Calculated properties

Task: estimate the GFN1-xTB (tight binding) result for SiGe3 in P3m1 (+3% biaxial strain in the (0001) plane, other dimensions held).
Answer: energy relative to the unstrained cell 21.00 meV/atom and mean in-plane stress, positive in tension 4.307 GPa

Q: What does DFT-PBEsol give for H6InGaN2F6 in Cm (+1% biaxial strain in the (001) plane)?
A: The energy relative to the unstrained cell is 0.064 meV/atom and the mean in-plane stress, positive in tension is 0.555 GPa.

Q: What does MACE-MPA-0 (machine-learned potential) give for GeSi7 in Cm (+1.6% biaxial strain in the (010) plane)?
A: The energy relative to the unstrained cell is 5.742 meV/atom and the mean in-plane stress, positive in tension is 2.716 GPa.

Q: What does MACE-MPA-0 (machine-learned potential) give for K3Na2AuO2Te in P-4m2 ((001) biaxial strain, ε = -2%)?
A: The energy relative to the unstrained cell is 3.627 meV/atom and the mean in-plane stress, positive in tension is -1.096 GPa.